First-principles data

BaZnO2(01-12) [P3121] on Ba2SnO4(001) [I4/mmm] was studied in r2SCAN+rVV10, where its work of separation equals 0.873 J/m², its shortest interfacial contact distance equals 2.11 Å and its interface dipole potential equals 1.17 eV.
Within r2SCAN+rVV10, TaC(100) [Fm-3m] on AlInN2(010) [Pmc21] [wurtzite (10-10)] (remark: this method failed a lab check: work of separation) is found to have a work of separation of 1.90 J/m².
Within r2SCAN+rVV10, SrMg(100) [Pm-3m] on Cu(111) [Fm-3m], lattice match 4 is found to have a work of separation of 2.17 J/m², a shortest interfacial contact distance of 2.45 Å and a ΔΦ (SrMg relative to Cu) of -1.44 eV.
CaAgP(10-10) [P-62m] on AlAs(111)A [F-43m] was studied in r2SCAN+rVV10, where its work of separation equals 1.63 J/m² and its shortest interfacial contact distance equals 2.33 Å.
Sc2O2S(0001) [P63/mmc] on RbCl(100) [Fm-3m] was studied in r2SCAN+rVV10, where its work of separation equals 0.273 J/m², its shortest interfacial contact distance equals 2.80 Å and its interface dipole potential equals 0.677 eV.
Within r2SCAN+rVV10, FeBO3(0001) [R-3c] on K2Se(111) [Fm-3m] is found to have a work of separation of 0.547 J/m², a shortest interfacial contact distance of 2.60 Å and an interface dipole potential of 2.95 eV.
Within r2SCAN+rVV10, LaRhO3(110) [Pnma] on WSe2(0001) [P63/mmc] is found to have a work of separation of 0.644 J/m², a shortest interfacial contact distance of 2.47 Å and an interface dipole potential of -0.232 eV.
Within r2SCAN+rVV10, Cu(100) [Fm-3m] on Rh(100) [Fm-3m] is found to have a work of separation of 3.95 J/m², a shortest interfacial contact distance of 2.38 Å and a ΔΦ (Cu relative to Rh) of -0.624 eV.
Within r2SCAN+rVV10, P-3m1 MgI2(0001) on C2/m In2Si2O7(010) is found to have a work of separation of 0.352 J/m², a shortest interfacial contact distance of 3.09 Å and an interface dipole potential of -0.811 eV.
Within r2SCAN+rVV10, Zn2SnO4(001) [Imma] [spinel (100)] on KBr(110) [Fm-3m] is found to have a work of separation of 0.520 J/m², a shortest interfacial contact distance of 2.54 Å and an interface dipole potential of 0.542 eV.
Li(100) [Im-3m] on CoB(210) [Pnma] was studied in r2SCAN+rVV10, where its work of separation equals 2.51 J/m², its shortest interfacial contact distance equals 2.13 Å and its ΔΦ (Li relative to CoB) equals -2.41 eV.
Within r2SCAN+rVV10, Ca(111) [Fm-3m] on BAs(111)B [F-43m] (remark: this method failed a lab check: work of separation) is found to have a work of separation of 2.24 J/m².
Within r2SCAN+rVV10, I41/amd YVO4(100) on R-3m KYS2(0001) is found to have a work of separation of 0.302 J/m², a shortest interfacial contact distance of 2.73 Å and an interface dipole potential of 2.55 eV.
Within r2SCAN+rVV10, YbPd(110) [Pm-3m] on LaMg(110) [Pm-3m] is found to have a work of separation of 1.81 J/m², a shortest interfacial contact distance of 2.74 Å and a ΔΦ (YbPd relative to LaMg) of -0.0699 eV.
Within r2SCAN+rVV10, Mn5Ge3(0001) [P63/mcm] on Ru(0001) [P63/mmc] is found to have a work of separation of 3.87 J/m², a shortest interfacial contact distance of 2.49 Å and a ΔΦ (Mn5Ge3 relative to Ru) of -0.662 eV.
Within r2SCAN+rVV10, P6/mmm TaB2(10-11) on Pn-3m Cu2O(110) (remark: this method failed a lab check: work of separation) is found to have a work of separation of 1.82 J/m².
Within r2SCAN+rVV10, Pnma Cd2GeAs4(001) on I-42m Zr3GeO8(001) is found to have a work of separation of 0.568 J/m², a shortest interfacial contact distance of 2.44 Å and an interface dipole potential of -0.685 eV.
NbSe3(001) [P21/m] on ZnSe(110) [F-43m] was studied in r2SCAN+rVV10 (remark: this method failed a lab check: work of separation), where its work of separation equals 0.354 J/m².
Within r2SCAN+rVV10, MoB(001) [I41/amd] on WC(10-10) [P-6m2] is found to have a work of separation of 4.96 J/m², a shortest interfacial contact distance of 1.63 Å and a ΔΦ (MoB relative to WC) of -0.775 eV.
Within r2SCAN+rVV10, BaF2(110) [Fm-3m] on SnO2(110) [P42/mnm] is found to have a work of separation of 1.09 J/m², a shortest interfacial contact distance of 2.03 Å and an interface dipole potential of -3.11 eV.
Within r2SCAN+rVV10, MoS2(0001) [R3m] on Ga2AsP(112) [P-4m2] [zincblende (110)] is found to have a work of separation of 0.264 J/m², a shortest interfacial contact distance of 3.44 Å and an interface dipole potential of 0.113 eV.
Imm2 SrSi6N8(100) on P63mc AlN(10-10) was studied in r2SCAN+rVV10, where its work of separation equals 3.27 J/m², its shortest interfacial contact distance equals 1.78 Å and its interface dipole potential equals 1.84 eV.
Within r2SCAN+rVV10, Ta2GaC(0001) [P63/mmc] on Co2MnSi(111) [Fm-3m] is found to have a work of separation of 5.14 J/m², a shortest interfacial contact distance of 2.29 Å and a ΔΦ (Ta2GaC relative to Co2MnSi) of 1.29 eV.
Within r2SCAN+rVV10, PtSi(100) [Pnma] on YZn(100) [Pm-3m] is found to have a work of separation of 3.61 J/m², a shortest interfacial contact distance of 2.74 Å and a ΔΦ (PtSi relative to YZn) of 1.97 eV.